DFT results

Calculations on monoclinic InOSr3 (space group C2/m, #12) with DFT-HSE06 yield a calculated electronic band gap Eg with SOC included of 0.00 eV.

With DFT-r2SCAN, we obtain for monoclinic Li3MnPu2S6 (space group C2/m, #12) a calculated electronic band gap Eg with SOC included of 0.00 eV.

Calculations on cubic Fe2HfSb (space group Fm-3m, #225) with DFT-r2SCAN yield a calculated electronic band gap Eg with SOC included of 0.00 eV.

Calculations on tetragonal CuTa5W4 (space group P4/mmm, #123) with DFT-r2SCAN yield a calculated electronic band gap Eg with SOC included of 0.00 eV.

With DFT-r2SCAN, we obtain for trigonal Ba3Mg2O9Pu (space group P-3m1, #164) a calculated electronic band gap Eg with SOC included of 0.00 eV.

Calculations on LaIrSn (space group P-62m) with DFT-r2SCAN yield a calculated electronic band gap Eg with SOC included of 0.00 eV.

With r2SCAN+rVV10, we obtain for monoclinic Ag2Br8NaPt (space group P2/m, #10) a calculated electronic band gap Eg with SOC included of 0.00 eV.

With r2SCAN+rVV10, we obtain for La5NiTe2 (space group Pbam) a calculated electronic band gap Eg with SOC included of 0.00 eV.

With DFT-r2SCAN, we obtain for Mg4Ni5Sn6 (space group R3m) a calculated electronic band gap Eg with SOC included of 0.00 eV.

With DFT-r2SCAN, we obtain for BiSc2WO8 (space group Cmmm) a calculated electronic band gap Eg with SOC included of 0.00 eV.

Calculations on monoclinic CeK2SnTe4 (space group P2/m, #10) with r2SCAN+rVV10 yield a calculated electronic band gap Eg with SOC included of 0.00 eV.

With DFT-r2SCAN, we obtain for Ag2Au8Sb (space group P4/mmm) a calculated electronic band gap Eg with SOC included of 0.00 eV.

Calculations on Sr2PtAu3In4 (space group P-4m2) with DFT-r2SCAN yield a calculated electronic band gap Eg with SOC included of 0.00 eV.

Calculations on LiSrTlSn (space group R3m) with DFT-HSE06 yield a calculated electronic band gap Eg with SOC included of 0.00 eV.

With DFT-r2SCAN, we obtain for cubic CaLaPt4 (space group F-43m, #216) a calculated electronic band gap Eg with SOC included of 0.00 eV.

With DFT-r2SCAN, we obtain for tetragonal CrPt9V2 (space group P4/mmm, #123) a calculated electronic band gap Eg with SOC included of 0.00 eV.